a-SiO$_{2}$ slab with 4.1 surface OH per nm², reaction O-H* + Ru(EtCp)2 → O-Ru(EtCp)* + EtCpH (Ru(EtCp)2 = bis(ethylcyclopentadienyl)ruthenium) at a full inhibitor layer of CF3COOH (bound by CF3COOH + OH* → C2O2F3* + H2O; 3.4 per nm²), 1.45 nm² periodic slab model | optB88-vdW//r2SCAN+rVV10 (remark: not checked against measurements; a higher saddle may lie on the way; from a constrained structure, not a true saddle; one patch of a glass that a learned potential made; the slab has a lower form) | transition-state energy referenced to the reactants at infinite separation: 2.41 eV
a-Al$_{2}$O$_{3}$ slab with 7.2 surface OH per nm², reaction O-H* + HfCl4 → O-HfCl3* + HCl at a full inhibitor layer of ethanol (bound by EtOH + OH* → C2H5O* + H2O; 5.4 per nm²), less one molecule per cell,, 1.11 nm² periodic slab model | HSE06-D3(BJ)//r2SCAN+rVV10 (remark: not checked against measurements; one patch of a glass that a learned potential made; the slab has a lower form) | transition-state energy referenced to the reactants at infinite separation: -0.64 eV | activation barrier relative to the adsorbed state: 0.92 eV | increase in TS energy caused by the inhibitor, relative to the uninhibited surface, each at its best site: 1.24 eV | ΔE, separated reactants → adsorbed products: -0.69 eV | reaction energy including product desorption, relative to the separated reactants: -0.99 eV
a-HfO$_{2}$ slab with 6.7 surface OH per nm², reaction O-H* + HfI4 → O-HfI3* + HI at a full inhibitor layer of (dimethylamino)trimethylsilane (bound by SiMe3(NMe2) + H* → SiC3H9* + C2H7N; 2.5 per nm²), less one molecule per cell,, 1.19 nm² periodic slab model | rev-vdW-DF2//r2SCAN+rVV10 (remark: not checked against measurements; a higher saddle may lie on the way; a lower path may exist; one patch of a glass that a learned potential made; the top may be a constrained point on the way into the layer) | transition-state energy referenced to the reactants at infinite separation: -0.37 eV | increase in TS energy caused by the inhibitor, relative to the uninhibited surface, each at its best site: 1.35 eV
clean tungsten (110) surface, reaction [S]* + Mo(NMe2)4 → NMe2* + [S]Mo(NMe2)3* (Mo(NMe2)4 = tetrakis(dimethylamido)molybdenum) at a full inhibitor layer of butanethiol (bound by BuSH → C4H9* + S* + ½ H2; 2.7 per nm²), less one molecule per cell,, 1.48 nm² periodic slab model | optB88-vdW//r2SCAN+rVV10 (remark: not checked against measurements; from a constrained structure, not a true saddle; the top may be a constrained point on the way into the layer) | transition-state energy referenced to the reactants at infinite separation: -0.27 eV
clean ruthenium (0001) surface, reaction [C4H7O]* + Hf(NEtMe)4 → NEtMe* + [C4H7O]Hf(NEtMe)3* (Hf(NEtMe)4 = tetrakis(ethylmethylamido)hafnium) at a full inhibitor layer of butanal (bound by butanal → C4H7O* + ½ H2; 3.8 per nm²), less one molecule per cell,, 1.57 nm² periodic slab model | r2SCAN+rVV10 (remark: not checked against measurements) | transition-state energy referenced to the reactants at infinite separation: -0.13 eV | activation barrier relative to the adsorbed state: 1.08 eV | ΔE, separated reactants → adsorbed products: -1.46 eV
amorphous Si$_{3}$N$_{4}$ with 4.3 NH$_{2}$ and 4.3 NH per 100 Å² of surface, reaction [CHO2]* + Mo(CO)6 → [CHO2]Mo(CO)5* + CO at a full inhibitor layer of HCOOH (bound by HCOOH + NH2* → CHO2* + NH3; 4.3 per nm²), 1.16 nm² periodic slab model | optB88-vdW//r2SCAN+rVV10 (remark: not checked against measurements; an unconfirmed saddle; its edge-sharing tetrahedra may be unusually reactive; one patch of a glass that a learned potential made; the slab has a lower form) | transition-state energy referenced to the reactants at infinite separation: 0.66 eV | activation barrier relative to the adsorbed state: 1.37 eV
bare TiN(100), reaction Ru(chd)(CO)3 → C9H7O3Ru* + H* (by C-H scission, on the surface's metal atoms; Ru(chd)(CO)3 = tricarbonyl(1,3-cyclohexadiene)ruthenium) at a full inhibitor layer of pyridine (bound by pyridine → C5H4N* + ½ H2; 4.5 per nm²), 1.78 nm² cell | optB88-vdW//r2SCAN+rVV10 (remark: not checked against measurements; from a constrained structure, not a true saddle) | transition-state energy referenced to the reactants at infinite separation: 2.98 eV | increase in TS energy caused by the inhibitor, relative to the uninhibited surface, each at its best site: 3.15 eV